- sublimation Al2(C5H10N)2H4(s) → Al2(C5H10N)2H4(g) (C5H10N has SMILES C1CC[N-]CC1), molecular solid crystallizing in P21/c, primitive cell containing 2 formula units: rev-vdW-DF2 (remark: this method missed its lab check on differences between like compounds; probably too high, as the crystal has no thermal expansion or disorder; a very soft mode may overstate the entropy and pressure) entropy of sublimation at 298 K and 1 bar 213 J/(mol K)
- solid Al(C2H7N)H3 (C2H7N has SMILES CNC), molecular crystal, space group P21/c, 4 formula units per primitive cell: rev-vdW-DF2 (remark: this method missed its lab check on differences between like compounds; probably too high, as the crystal has no thermal expansion or disorder) entropy of sublimation at 298 K and 1 bar 184 J/(mol K)
- solid Ga(dmae)2Cl, molecular crystal, space group Pna21, 4 formula units per primitive cell, an ordered model of a disordered crystal: rev-vdW-DF2 (remark: this method missed its lab check on differences between like compounds; probably too high, as the crystal has no thermal expansion or disorder) entropy of sublimation at 298 K and 1 bar 206 J/(mol K)
- sublimation 1/2 Zn2(S2CNEt2)2(Et)2(s) → ZnC7H15NS2(g), molecular solid crystallizing in P21/c, primitive cell containing 2 formula units: rev-vdW-DF2 (remark: this method missed its lab check on differences between like compounds; probably too high, as the crystal has no thermal expansion or disorder) entropy of sublimation at 298 K and 1 bar 237 J/(mol K)
- formation of AlBr₃(g) from 1/2 Al₂Br₆(s), molecular solid crystallizing in P21/c, primitive cell containing 2 formula units: rev-vdW-DF2 (remark: this method missed its lab check on differences between like compounds; probably too high, as the crystal has no thermal expansion or disorder; a very soft mode may overstate the entropy and pressure) entropy of sublimation at 298 K and 1 bar 173 J/(mol K)
- solid Ru(C5H4Me)(CO)2I, molecular solid crystallizing in P-1, primitive cell containing 2 formula units: rev-vdW-DF2 (remark: this method missed its lab check on differences between like compounds; probably too high, as the crystal has no thermal expansion or disorder) entropy of sublimation at 298 K and 1 bar 209 J/(mol K)
- sublimation 1/2 Ga2(NMe2)4(Me)2(s) → GaC5H15N2(g), molecular crystal, P21/c, Z = 4 (primitive cell), ordered model of the disordered structure: rev-vdW-DF2 (remark: this method missed its lab check on differences between like compounds; probably too high, as the crystal has no thermal expansion or disorder) entropy of sublimation at 298 K and 1 bar 226 J/(mol K)
- solid HgCl2, molecular crystal, space group Pnma, 4 formula units per primitive cell: rev-vdW-DF2 (remark: this method missed its lab check on differences between like compounds; probably too high, as the crystal has no thermal expansion or disorder) entropy of sublimation at 298 K and 1 bar 149 J/(mol K)
- sublimation 1/2 Os2(C5HF6N2)2(CO)6(s) → OsC8F6HN2O3(g) (C5HF6N2 has SMILES FC(F)(F)c1cc(C(F)(F)F)[n-]n1), molecular solid crystallizing in P-421m, primitive cell containing 2 formula units: rev-vdW-DF2 (remark: this method missed its lab check on differences between like compounds; probably too high, as the crystal has no thermal expansion or disorder) entropy of sublimation at 298 K and 1 bar 285 J/(mol K)
- transfer of Al₂I₆ from the crystal to the gas phase, molecular solid crystallizing in P21/c, primitive cell containing 2 formula units: rev-vdW-DF2 (remark: this method missed its lab check on differences between like compounds; probably too high, as the crystal has no thermal expansion or disorder; a very soft mode may overstate the entropy and pressure) entropy of sublimation at 298 K and 1 bar 216 J/(mol K)
- solid In(C5H10NOS)3 (C5H10NOS has SMILES CCN(CC)C(=O)[S-]), molecular solid crystallizing in P-1, primitive cell containing 2 formula units: rev-vdW-DF2 (remark: this method missed its lab check on differences between like compounds; probably too high, as the crystal has no thermal expansion or disorder; a very soft mode may overstate the entropy and pressure) entropy of sublimation at 298 K and 1 bar 318 J/(mol K)
- solid Sn(C10H22Se2)Cl4 (C10H22Se2 has SMILES CCCC[Se]CC[Se]CCCC), molecular crystal, space group C2/c, 2 formula units per primitive cell: rev-vdW-DF2 (remark: this method missed its lab check on differences between like compounds; probably too high, as the crystal has no thermal expansion or disorder) entropy of sublimation at 298 K and 1 bar 260 J/(mol K)
- vaporization of solid CrO₂F₂ according to 2 CrO₂F₂(s) → Cr₂F₄O₄(g), layered P21/c phase, primitive cell with Z = 4: rev-vdW-DF2 (remark: this method missed its lab check on differences between like compounds; probably too high, as the crystal has no thermal expansion or disorder; the volume may be wrong, to judge by measurements; the crystal's bond lengths may be wrong, to judge by measurements) entropy of sublimation at 298 K and 1 bar 176 J/(mol K)
- solid Zr(C5H4SiMe3)(C7H7) (C5H4SiMe3 has SMILES C[Si](C)(C)c1cc[cH-]c1, C7H7 has SMILES C1=CC=C[CH-]C=C1), molecular solid crystallizing in P21/c, primitive cell containing 4 formula units: rev-vdW-DF2 (remark: this method missed its lab check on differences between like compounds; probably too high, as the crystal has no thermal expansion or disorder) entropy of sublimation at 298 K and 1 bar 228 J/(mol K)
- solid Sn(iPr-amd)2, Pbca molecular crystal, 8 f.u. per primitive cell: rev-vdW-DF2 (remark: this method missed its lab check on differences between like compounds; probably too high, as the crystal has no thermal expansion or disorder) entropy of sublimation at 298 K and 1 bar 235 J/(mol K)
- solid Al(C7H9N)Cl3 (C7H9N has SMILES Cc1cncc(C)c1), molecular crystal, P-1 symmetry, primitive-cell Z = 2, hypothetical structure with the Ga analogue as template: rev-vdW-DF2 (remark: this method missed its lab check on differences between like compounds; probably too high, as the crystal has no thermal expansion or disorder; a very soft mode may overstate the entropy and pressure) entropy of sublimation at 298 K and 1 bar 226 J/(mol K)
- the sublimation 1/2 Mo2(O2CCF3)4(s) → MoC4F6O4(g), molecular crystal, space group P-1, 1 formula unit per primitive cell: rev-vdW-DF2 (remark: this method missed its lab check on differences between like compounds; probably too high, as the crystal has no thermal expansion or disorder; a very soft mode may overstate the entropy and pressure) entropy of sublimation at 298 K and 1 bar 277 J/(mol K)
- the sublimation Al2(OSiMe3)2Cl4(s) → Al2(OSiMe3)2Cl4(g), molecular crystal, space group P21/c, 2 formula units per primitive cell: rev-vdW-DF2 (remark: this method missed its lab check on differences between like compounds; probably too high, as the crystal has no thermal expansion or disorder) entropy of sublimation at 298 K and 1 bar 237 J/(mol K)
- sublimation 1/2 In2(C2H6NO)2(Me)4(s) → InC4H12NO(g) (C2H6NO has SMILES CN(C)[O-]), molecular crystal, P21/c symmetry, primitive-cell Z = 2, hypothetical structure with the Ga analogue as template: rev-vdW-DF2 (remark: this method missed its lab check on differences between like compounds; probably too high, as the crystal has no thermal expansion or disorder; the real compound may be bridged, and far less volatile) entropy of sublimation at 298 K and 1 bar 213 J/(mol K)
- solid Cu(C15H21N2)2 (C15H21N2 has SMILES CN=C(C=C(C)[N-]CC(C)C)c1ccccc1), molecular solid crystallizing in C2/c, primitive cell containing 2 formula units: rev-vdW-DF2 (remark: this method missed its lab check on differences between like compounds; probably too high, as the crystal has no thermal expansion or disorder) entropy of sublimation at 298 K and 1 bar 317 J/(mol K)
- sublimation In3(C2H6Sb)3(Me)6(s) → In3(C2H6Sb)3(Me)6(g) (C2H6Sb has SMILES [CH3][Sb-][CH3]), molecular solid crystallizing in P21/c, primitive cell containing 4 formula units: rev-vdW-DF2 (remark: this method missed its lab check on differences between like compounds; probably too high, as the crystal has no thermal expansion or disorder; a very soft mode may overstate the entropy and pressure) entropy of sublimation at 298 K and 1 bar 349 J/(mol K)
- solid C4H11ClGe (SMILES [CH3][Ge]([CH3])([CH3])[CH2]Cl), molecular crystal, space group Pna21, 4 formula units per primitive cell, hypothetical packing copied from the Si analogue: rev-vdW-DF2 (remark: this method missed its lab check on differences between like compounds; probably too high, as the crystal has no thermal expansion or disorder) entropy of sublimation at 298 K and 1 bar 183 J/(mol K)
- solid V(acac)2O, molecular crystal, space group P-1, 2 formula units per primitive cell: rev-vdW-DF2 (remark: this method missed its lab check on differences between like compounds; probably too high, as the crystal has no thermal expansion or disorder) entropy of sublimation at 298 K and 1 bar 251 J/(mol K)
- solid Pd(C9H12F6NO2)2 (C9H12F6NO2 has SMILES COCCN=C(C)CC([O-])(C(F)(F)F)C(F)(F)F), molecular crystal, space group P-1, 1 formula unit per primitive cell: rev-vdW-DF2 (remark: this method missed its lab check on differences between like compounds; probably too high, as the crystal has no thermal expansion or disorder) entropy of sublimation at 298 K and 1 bar 270 J/(mol K)